transition-state theory on optB88-vdW//r²SCAN+rVV10 predicts that the reaction O-[C3H9Si]* + InCp → O-In* + [C3H9Si]C5H5 (InCp = (cyclopentadienyl)indium) at a full inhibitor layer of (dimethylamino)trimethylsilane (bound by SiMe3(NMe2) + H* → SiC3H9* + C2H7N; 2.5 per nm²), less one molecule per cell, on a-HfO$_{2}$ (6.7 OH/nm²) (1.19 nm² supercell, gas pressure 10 Pa) (remark: not checked against measurements; one patch of a glass that a learned potential made; with estimated vibrations) has a decadic logarithm of the rate coefficient in s⁻¹ for reaction out of the adsorbed state at 250 °C of -11.9.
transition-state theory on optB88-vdW//r²SCAN+rVV10 gives the reaction N-H* + Hf(MeCp)2Me(OMe) → N-Hf(MeCp)2Me* + MeOH (Hf(MeCp)2Me(OMe) = methoxo(methyl)bis(methylcyclopentadienyl)hafnium) on Si(100)-(2×1) surface with one NH$_{2}$ and one H per dimer and all NH$_{2}$ groups aligned on one side of the row (1.18 nm² supercell, gas pressure 10 Pa) (remark: r2SCAN+rVV10 missed its lab check on sticking probabilities; a lower path may exist; crowded by its periodic images; with estimated vibrations) a decadic logarithm of the rate coefficient in s⁻¹ for reaction out of the adsorbed state at 250 °C of 1.2.